With r²SCAN shifted to the HSE06 gap + SOC, we obtain for RbKI2 (R-3m) a RI (long-wavelength limit) of 1.71, an electronic contribution to the dielectric constant of 2.93, an index of refraction at 589 nm of 1.75, a Δn (long-wavelength limit) of 0.001, a birefringence Δn at 589 nm of 0.001 and an Abbe number of 26. Calculations on Cs6RaBr8 (R-3) with r²SCAN+rVV10 shifted to the HSE06 gap yield a RI (long-wavelength limit) of 1.66, an electronic contribution to the dielectric constant of 2.75, an index of refraction at 589 nm of 1.68, a Δn (long-wavelength limit) of 0.001, a birefringence Δn at 589 nm of 0.001 and an Abbe number of 37. Calculations on Cs₄Y₃ScSe₈ (R3̄m) with r²SCAN+rVV10 shifted to the HSE06 gap yield a RI (long-wavelength limit) of 2.31, an electronic contribution to the dielectric constant of 5.33, an index of refraction at 589 nm of 2.47, a Δn (long-wavelength limit) of 0.072, a birefringence Δn at 589 nm of 0.108 and a photon energy hν at the 1 per micron onset of direct absorption of 3.18 eV. Calculations on molybdenum trioxide (Pc) with r²SCAN+rVV10 shifted to the HSE06 gap yield a RI (long-wavelength limit) of 2.42, an electronic contribution to the dielectric constant of 5.86, an index of refraction at 589 nm of 2.56, a Δn (long-wavelength limit) of 0.339, a birefringence Δn at 589 nm of 0.422 and a photon energy hν at the 1 per micron onset of direct absorption of 3.38 eV. In experiments on MoO3 (Pnma), the refractive index is 2.3 and the electronic permittivity is 5.7.